DFT results

L12 Fe3Ga
functional: PBE
remark: without LO-TO splitting
highest optical phonon frequency at Γ: 285 cm^-1

Ba2PCl (R-3m)
functional: PBE
frequency of the lowest Γ-point optical mode (negative values denote imaginary frequencies): 70.73 cm^-1

HgZnSeTe (R3m), -1.2% biaxial strain in the (0001) plane
functional: PET-OMAD-S+D3(BJ) (machine-learned potential)
frequency of the lowest Γ-point optical mode (negative values denote imaginary frequencies): 23.68 cm^-1

Al4P2AsSb (Pm)
functional: PET-OMat-S+D3(BJ) (machine-learned potential)
K_0: 72 GPa

TiGe (F-43m)
functional: LDA
remark: without LO-TO splitting
highest optical phonon frequency at Γ: 260 cm^-1

LiNbO3-type lithium tantalate, (11-20) in-plane biaxial strain of -2.4%
functional: HSE06@PBE
computed minimum direct band gap: 5.898 eV
measured: unstrained LiTaO3 (R3c): smallest direct gap 4.9 eV (298 K)

TaNbMo2P4 (Pmm2)
functional: PBEsol
DOS within ~0.2 eV of E_F: 0.361 states/eV per atom

GaAlNAs (P3m1), at the lattice parameters of GaAlNP
functional: PBEsol
DOS within ~0.2 eV of E_F: 0.096 states/eV per atom

B2 ScAl (Pm-3m), +3% biaxial strain in the (111) plane
functional: PBE
average volume per atom: 20.6 Å³ per atom

paraelectric LiNbO3 (R-3c), -3% biaxial strain in the (11-20) plane, other dimensions held
functional: PET-OMAD-S (machine-learned potential)
strain-induced change in total energy: 22.44 meV/atom
average of the two in-plane principal stresses (tension taken as positive): -12.11 GPa

zinc sulfide (P3m1), uniaxial strain ∥ [1-100]: +0.8%
functional: Stillinger-Weber (force field)
strain-induced change in total energy: 0.234 meV/atom
uniaxial normal stress (compression negative): 0.473 GPa

silver orthoborate (R32), uniaxial strain ∥ [0001]: +2.4%
functional: r2SCAN
remark: doubtful: the average over energy may be far from the value at the Fermi level itself, and can even change the other way
DOS within ~0.2 eV of E_F: 0.218 states/eV per atom

Rb3NbO8 (I-42m), -1% biaxial strain in the (100) plane
functional: r2SCAN
average volume per atom: 16.5 Å³ per atom

BeZnO2 (P3m1), uniaxial strain ∥ [1-100]: -1%
functional: PBE0@PBE
computed band-gap energy: 4.67 eV

TaW6 (C2/m), (001) in-plane biaxial strain of -2.4%
functional: EAM (force field)
average volume per atom: 15.7 Å³ per atom

lithium indium oxide (P4/nmm)
functional: r2SCAN+D3(BJ)
remark: doubtful
hole effective mass m_h* harmonically averaged over directions: 2.634 m_0

ordered GaSe0.5S0.5 (P-6m2), uniaxial strain ∥ [1-100]: +1%
functional: GLLB-SC
hole effective mass m_h* harmonically averaged over directions: 0.357 m_0

ordered W0.5Mo0.5O3 (Amm2), at 4.5 GPa
functional: MACE-MPA-0 (machine-learned potential)
average volume per atom: 14.2 Å³ per atom

TiPtNi (Imm2)
functional: PBEsol
heat of formation: -0.70 eV atom⁻¹

CdBeSSe (P3m1)
functional: MACE-MPA-0 (machine-learned potential)
frequency of the lowest Γ-point optical mode (negative values denote imaginary frequencies): 90.27 cm^-1

cesium dichloroiodide (R-3m)
functional: PBE0@PBE
computed minimum direct band gap: 4.392 eV

Sc5Nb (Pmm2)
functional: PBEsol
average volume per atom: 21.9 Å³ per atom

MoW3S2Se6, 2D slab, strained -3% along both in-plane axes
functional: PET-OMat-S (machine-learned potential)
strain-induced change in total energy: 25.35 meV/atom
average in-plane stress σ_2D (+ tensile, − compressive): -4.604 N/m

YCd4PO4 (P4/mmm), (001) in-plane biaxial strain of +0.8%
functional: CHGNet 0.3.0 (machine-learned potential)
strain-induced change in total energy: 1.260 meV/atom
average of the two in-plane principal stresses (tension taken as positive): 1.495 GPa